First-principles data

InGaZnO$_{4}$ in the amorphous phase, 10 non-hydroxyl O atoms (those within 4 Å of the defect) at interstitial H (charge -1; as a hydroxyl; nearest metals Zn at 2.4 Å, Ga at 2.4 Å, Zn at 2.7 Å, In at 3.1 Å and In at 3.3 Å) | r²SCAN (remark: not checked against measurements; a learned potential made the glass; metals trap two of the electrons, and in HSE06 such forms are almost never as stable as charge +1; includes a lasting rearrangement of the glass; without the cell's charged background, about 0.2 eV higher per unit of positive charge) | average initial-state O 1s BE shift vs. the same atoms in the defect-free cell: -0.02 eV